When neutral antisite S on the Hf sublattice in YAgHfS4 [Imma] (relative to the pure elements, supercell of 28 atoms) is calculated with SevenNet-l3i5 (machine-learned potential), the formation energy E_f is 7.0 eV.
When a neutral vacant Ni site (6-fold site) in PtNi5Se8 [I-4m2] (relative to the pure elements, supercell of 28 atoms) is calculated with PBEsol, the formation energy E_f is 1.7 eV.
When a neutral vacant Ag site in BaAg2F8 [I422] (relative to the pure elements, supercell of 33 atoms) is calculated with r2SCAN, the formation energy E_f is 7.1 eV.
When neutral interstitial Cu in CuAsSe2 [Pnma] (relative to the pure elements, supercell of 32 atoms) is calculated with r²SCAN+D3(BJ), the formation energy E_f is 0.8 eV.
We ran MS0 on neutral antisite Te on the Ca sublattice in CaY2Te3 [P-3m1] (relative to the pure elements, supercell of 24 atoms) (remark: doubtful: it includes the strain energy of another functional's geometry) and found that its formation energy E_f is 2.3 eV.
We ran HSE06 on neutral antisite Ga on the Cu sublattice (4-fold site) in YCu2Ga2 [P4/nmm] (relative to the pure elements, supercell of 30 atoms) (remark: doubtful: it includes the strain energy of another functional's geometry) and found that its formation energy E_f is -0.6 eV.
We ran r2SCAN on neutral antisite Te on the Se sublattice (site 2 of 2) in a sheet of ReSeTe (relative to the pure elements, supercell of 36 atoms) and found that its formation energy E_f is 0.5 eV.
When a neutral Te-on-S antisite in InGaSTe [P-6m2] (32-atom cell, from the pure elements) is calculated with MS0 (remark: doubtful: it includes the strain energy of another functional's geometry), the formation energy E_f is 0.3 eV.
We ran HSE06 on a neutral vacant Cu site (site 1 of 2) in SrNiCu2 [R3m] (relative to the pure elements, supercell of 32 atoms) (remark: doubtful: it includes the strain energy of another functional's geometry) and found that its formation energy E_f is 1.2 eV.
When a neutral vacant Sb site (10-fold site) in RbK3Au2Sb2 [Pm] (relative to the pure elements, supercell of 32 atoms) is calculated with r2SCAN (remark: doubtful: it includes the strain energy of another functional's geometry), the formation energy E_f is 2.9 eV.
When a neutral vacant Ni site (6-fold site) in HfNiAl [P-62m] (relative to the pure elements, supercell of 27 atoms) is calculated with PET-OMat-S (machine-learned potential), the formation energy E_f is 1.5 eV.
We ran vdW-DF3-opt2 on neutral interstitial Zn in Cd4ZnTe5 [I-4] (relative to the pure elements, supercell of 30 atoms) (remark: doubtful: it includes the strain energy of another functional's geometry) and found that its formation energy E_f is 1.6 eV.